formula  space group  case  method  result  expt.
Nb3TiC4  Pmm2, No. 25  -  r²SCAN  density 6.420 g/cm³; mean distance to the nearest neighbour 2.159 Å; lattice constant a 3.088 Å; lattice constant b 3.100 Å; lattice constant c 10.12 Å; mean distance from the C site to its 2 nearest neighbours 2.174 Å  -
Cu2FeAl2  I4/mmm, No. 139  -  GGA-PBEsol  density 6.614 g/cm³; mean distance to the nearest neighbour 2.471 Å; lattice constant a 2.899 Å; lattice constant c 14.15 Å; mean distance from the Fe site to its 14 nearest neighbours 2.630 Å  -
InF3  R-3c, No. 167  under biaxial strain of -1.5% in the (0001) plane  GGA-PBEsol  density 4.848 g/cm³; mean distance to the nearest neighbour 2.084 Å; shortest distance from In to its first shell of neighbours 2.084 Å; longest distance from In to its first shell of neighbours 2.084 Å; strain normal to the (0001) plane 0.979 %  unstrained InF3 (hexagonal, R-3c): density 4.39 g/cm³ (298 K)
SnSSe  Pbcm, No. 57  -  r2SCAN+D3(BJ)  density 4.102 g/cm³; mean distance to the nearest neighbour 2.463 Å; lattice constant a 9.008 Å; lattice constant b 6.311 Å; lattice constant c 6.543 Å  -
PdP2  Pa-3, No. 205  -  r²SCAN  density 5.923 g/cm³; mean distance to the nearest neighbour 2.249 Å; lattice constant a 5.737 Å; mean distance from the Pd site to its 6 nearest neighbours 2.411 Å  PdP2 (C2/c): density 5.638 g/cm³ (x-ray)
Ni5Al  Cmmm, No. 65  -  GGA-PBEsol  density 8.291 g/cm³; mean distance to the nearest neighbour 2.450 Å; lattice constant a 3.519 Å; lattice constant b 10.46 Å; lattice constant c 3.487 Å; mean distance from the Al site to its 12 nearest neighbours 2.483 Å  -
HgGe2SnTe4  Cmmm, No. 65  -  r²SCAN  density 7.116 g/cm³; mean distance to the nearest neighbour 3.044 Å; lattice constant a 8.627 Å; lattice constant b 12.19 Å; lattice constant c 4.328 Å; mean distance from the Te site to its 6 nearest neighbours 3.052 Å  -
SiS2  I4/mcm  -  HSE06+D3  density 1.779 g/cm³; mean distance to the nearest neighbour 2.126 Å; lattice constant a 7.864 Å; lattice constant c 5.568 Å; mean distance from the S site to its 2 nearest neighbours 2.126 Å  SiS2 (orthorhombic, Ibam): density 2.04 g/cm³
In5Pd8Ni  Amm2, No. 38  -  r²SCAN  density 10.73 g/cm³; mean distance to the nearest neighbour 2.758 Å; lattice constant a 3.893 Å; lattice constant b 4.033 Å; lattice constant c 29.27 Å; mean distance from the Pd site to its 12 nearest neighbours 2.852 Å  -
Ir4VSi5  P3m1, No. 156  -  r²SCAN  density 10.32 g/cm³; mean distance to the nearest neighbour 2.420 Å; lattice constant a 3.829 Å; lattice constant c 12.17 Å; mean distance from the Ir site to its 8 nearest neighbours 2.518 Å  -
NiPd2Si2  P3m1, No. 156  -  r²SCAN  density 7.110 g/cm³; mean distance to the nearest neighbour 2.400 Å; lattice constant a 3.692 Å; lattice constant c 12.96 Å; mean distance from the Pd site to its 8 nearest neighbours 2.535 Å  -
CuRh2Ti3  P-3m1, No. 164  -  r²SCAN  density 7.795 g/cm³; mean distance to the nearest neighbour 2.654 Å; lattice constant a 4.344 Å; lattice constant c 5.383 Å; mean distance from the Rh site to its 11 nearest neighbours 2.776 Å  -
CrCu3  I4/mmm  -  r²SCAN  density 8.150 g/cm³; mean distance to the nearest neighbour 2.577 Å; lattice constant a 3.725 Å; lattice constant c 7.127 Å; mean distance from the Cu site to its 12 nearest neighbours 2.596 Å  -
Al2W5  R-3m  -  r²SCAN  density 14.82 g/cm³; mean distance to the nearest neighbour 2.643 Å; lattice constant a 4.461 Å; lattice constant c 18.98 Å; mean distance from the Al site to its 8 nearest neighbours 2.750 Å  -
MgSc2Te4  Ama2  -  r²SCAN  density 3.970 g/cm³; mean distance to the nearest neighbour 2.774 Å; lattice constant a 9.090 Å; lattice constant b 9.025 Å; lattice constant c 12.74 Å; mean distance from the Sc site to its 4 nearest neighbours 2.801 Å  -
Ni4Sc8InLi3  I4/mmm, No. 139  -  r²SCAN  density 4.001 g/cm³; mean distance to the nearest neighbour 2.780 Å; lattice constant a 6.338 Å; lattice constant c 15.09 Å; mean distance from the In site to its 14 nearest neighbours 3.271 Å  -
Cd3AsCl3  Pm, No. 6  -  r²SCAN  density 3.936 g/cm³; mean distance to the nearest neighbour 2.551 Å; lattice constant a 7.030 Å; lattice constant b 4.483 Å; lattice constant c 7.032 Å; mean distance from the Cd site to its 4 nearest neighbours 2.607 Å  -
Ni2VSi3  Ibam, No. 72  -  r²SCAN  density 5.274 g/cm³; mean distance to the nearest neighbour 2.335 Å; lattice constant a 5.399 Å; lattice constant b 11.05 Å; lattice constant c 5.332 Å  -
Al2Mo5C3  R-3m, No. 166  -  r²SCAN  density 7.414 g/cm³; mean distance to the nearest neighbour 2.244 Å; lattice constant a 3.035 Å; lattice constant c 47.99 Å; mean distance from the Mo site to its first shell of neighbours 2.133 Å  -
FeRhMnHf  P4222, No. 93  -  GGA-PBEsol  density 11.54 g/cm³; mean distance to the nearest neighbour 2.605 Å; lattice constant a 6.087 Å; lattice constant c 6.092 Å  -
Ca3Cd  Cmcm  -  r²SCAN  density 2.656 g/cm³; mean distance to the nearest neighbour 3.251 Å; lattice constant a 4.147 Å; lattice constant b 13.59 Å; lattice constant c 10.33 Å; mean distance from the Cd site to its 8 nearest neighbours 3.311 Å  -
Sc4SiGeS2  Cmmm, No. 65  -  r²SCAN  density 3.700 g/cm³; mean distance to the nearest neighbour 2.677 Å; lattice constant a 7.603 Å; lattice constant b 10.72 Å; lattice constant c 3.796 Å; mean distance from the Sc site to its 6 nearest neighbours 2.684 Å  -
H2InCl5  P1, No. 1  -  HSE06+D3  density 2.277 g/cm³; mean distance to the nearest neighbour 1.767 Å; lattice constant a 5.417 Å; lattice constant b 6.732 Å; lattice constant c 6.897 Å; mean distance from the In site to its 4 nearest neighbours 2.402 Å  -
MgZnTe2  P3m1  -  HSE  density 4.579 g/cm³; mean distance to the nearest neighbour 2.706 Å; lattice constant a 4.438 Å; lattice constant c 14.66 Å; mean distance from the Mg site to its 4 nearest neighbours 2.766 Å  -
CdAg2GeTe3S  Cm, No. 8  Cm configuration, 50% heteroatomic pairs  HSE  density 5.653 g/cm³; mean distance to the nearest neighbour 2.515 Å; lattice constant a 12.10 Å; lattice constant b 8.948 Å; lattice constant c 8.856 Å; β of the conventional cell 91.33 °  -
MoNb6  R-3, No. 148  -  r²SCAN  density 8.813 g/cm³; mean distance to the nearest neighbour 2.791 Å; lattice constant a 12.18 Å; lattice constant c 2.873 Å; mean distance from the Mo site to its 8 nearest neighbours 2.811 Å  -
LiRhCo2C  P4/mmm  -  GGA-PBEsol  density 7.355 g/cm³; mean distance to the nearest neighbour 2.028 Å; lattice constant a 3.697 Å; lattice constant c 3.960 Å; mean distance from the Li site to its 12 nearest neighbours 2.677 Å  -
BiSbSe3  Cm, No. 8  -  r²SCAN  density 6.086 g/cm³; mean distance to the nearest neighbour 2.774 Å; lattice constant a 14.27 Å; lattice constant b 8.192 Å; lattice constant c 11.92 Å; β of the conventional cell 117.2 °  -
Ga3Co4Ge  R-3m, No. 166  -  r²SCAN  density 9.206 g/cm³; mean distance to the nearest neighbour 2.447 Å; lattice constant a 4.042 Å; lattice constant c 19.80 Å; mean distance from the Ge site to its 8 nearest neighbours 2.451 Å  -
Pd4AgGa  Cmmm  -  r²SCAN  density 11.06 g/cm³; mean distance to the nearest neighbour 2.675 Å; lattice constant a 4.154 Å; lattice constant b 10.58 Å; lattice constant c 4.122 Å; mean distance from the Pd site to its 14 nearest neighbours 2.901 Å  -
SnCuNi2  Amm2, No. 38  -  r²SCAN  density 9.579 g/cm³; mean distance to the nearest neighbour 2.546 Å; lattice constant a 4.254 Å; lattice constant b 5.284 Å; lattice constant c 9.243 Å; mean distance from the Cu site to its 12 nearest neighbours 2.636 Å  -
VTa3C4  Pm-3m, No. 221  uniaxial [001] strain of +1.6%  r²SCAN  density 12.31 g/cm³; mean distance to the nearest neighbour 2.198 Å; shortest distance from V to its first shell of neighbours 2.198 Å; longest distance from V to its first shell of neighbours 2.240 Å; mean transverse strain -0.332 %  -